Simulation summary

formula  symmetry  theory  CIE L*  color coordinate a*  colour coordinate b*  C*_ab
hexagonal Mg₃Ir  P6₃/mmc, No. 194  r²SCAN  81  -3  1  3
rhombohedral Cu₂MnCr₃O₈  R3̄m, No. 166  r²SCAN+U  49  5  0.00  5
tetragonal Mg₂GaBi  P4/mmm, No. 123  r²SCAN  84  -1  -6  6
tetragonal Rh₃Pt₅  P4/mmm, No. 123  r²SCAN  90  -1  3  3